Calculated properties

[DFT-PBE] tetragonal perovskite strontium zirconate: formation energy from the elements = -3.25 eV per atom [observed: SrZrO3 (Pnma): formation enthalpy -1767.3 kJ/mol (298 K)]
[r2SCAN+D3(BJ)] GaAl3P4 (P1): computed widest band gap in the vicinity of the Fermi level = 1.930 eV, computed ε(lowest unoccupied) − ε(highest occupied) = 1.930 eV
[DFT (LDA)] Sb2Se3 (antimony selenide) (Pnma), two-dimensional structure, 4 ML (remark: doubtful): conduction-band effective mass = 0.25 m_0
[MACE-MPA-0 (machine-learned potential)] CoNi3Si8 (Pmmm), Zn on the Ni site (site 2 of 2), 1-in-6 replacement: substitutional energy = 3.14 eV
[optB86b-vdW] AgCu, (001) film, about 9 Å thick, with Ni for the outermost Ag: spin polarisation near the Fermi level = -19.43 %, largest single-site spin moment (m_max) = 0.110 μ_B
[PET-OMAD-S (machine-learned potential)] TiW2 (0 1 0) (Cmmm), 6.7 Å thick film: specific surface energy = 2.78 J/m2
[DFT-PBE] YMnAs2 (1 0 0) (P4/nmm), 3.9 Å thick film: specific surface energy = 1.10 J/m2
[rSCAN] AgCl (P63mc), (10-10) surface, 14.6 Å film (remark: doubtful: it includes the strain energy of another functional's geometry): specific surface energy = 0.06 J/m2
[DFT-PBEsol] Na4Mg2SeS3 (Fmm2): formation energy from the elements = -1.10 eV per atom
[DFT-PBEsol] bct Sn (I4/mmm), As substituting for Sn, 1 in 32: lattice parameter a = 3.972 angstrom, unit cell dimension c = 3.345 angstrom, mean dopant-site bond length (CN = 14) = 3.597 angstrom, relative change in mean atomic volume = 0.240 %
[DFT-PBE] paratellurite (tellurium dioxide), (1 0 0)-oriented surface, 9.6 Å thick film (remark: doubtful: it includes the strain energy of another functional's geometry): specific surface energy = 0.60 J/m2
[DFT (LDA)] C14 TiFe2 (10-10), 11.9 Å thick film: avg. NN distance rNN = 2.379 angstrom, separation of the film's two opposite outermost atomic planes = 10.63 angstrom, shortest interatomic distance = 2.189 angstrom
[PBE+D3(BJ)] ScSbSe2Te (R3m), two-dimensional structure, 1-layer (remark: doubtful): electron affinity = 4.00 eV
[rev-vdW-DF2] WSSe (P-3m1), two-dimensional structure, 4 ML: VBM depth below vacuum = 4.75 eV
[PET-MAD-S 1.6 (machine-learned potential)] clausthalite (lead selenide), (1 1 0)-oriented surface, 17.5 Å thick film: specific surface energy = 0.33 J/m2
[DFT-PBEsol] Ta5NbN6 (Pm), neutral interstitial C atom, 24-atom supercell, referenced to the pure elements: defect formation energy = 3.08 eV